formula	symmetry	case	theory	remark	result
TiNbGaC	P-6m2	-	DFT-HSE06	-	N(E) within ~0.4 eV of EF 0.244 states/eV per atom
lanthanum lutetium oxide	C2/m	-	r2SCAN-L	-	me* 1.35 mₑ
Ir6 Mo1 V1	P-6m2	-	DFT-HSE06	-	N(E) within ~0.4 eV of EF 0.406 states/eV per atom
(1 1 0)-oriented Nb1 Pd1 Ti1 Zn1 surface	P4mm	5.9 Å thick film	DFT-r2SCAN	-	calculated electronic band gap 0.00 eV
Sc5Pd4Zn	P4/mmm	-	DFT-HSE06	doubtful: it includes the strain energy of another functional's geometry	ΔEf -0.92 eV per atom
(0 1 0)-oriented Cu1 Ge1 Ti1 surface	Pnma	9.5 Å thick film	PET-MAD-S 1.6 (machine-learned potential)	-	specific surface energy 1.98 J/m2
N2 Nb1 O1 Y1	Pmc2_1	-	r2SCAN+D3(BJ)	-	me* 1.04 mₑ
Pt1 Se4 Te1	P-1	two-dimensional crystal, thickness of 2 layers	r2SCAN+D3(BJ)	-	valence band maximum below the vacuum level 5.13 eV
Mg2IrAl3	P63/mmc	(10-10) surface, 13.6 Å film	DFT-r2SCAN	-	specific surface energy 0.98 J/m2
C1 Cr1 Hf1 N1	P3m1	neutral vacancy on the Hf sublattice (next to 3 C and 3 N), 48-site supercell	DFT-r2SCAN	-	average outward relaxation of the first-neighbor shell around the defect 0.119 Å; displacement d_max of the most displaced host atom 0.148 Å
Be1 Ge1 Li2 Se4	I-4	-	DFT-HSE06	-	mean atomic volume 21.5 Å³/atom
(1 0 1)-oriented Mo1 Pt1 surface	P4/mmm	11.3 Å thick film	DFT-PBEsol	-	vacuum work function 5.15 eV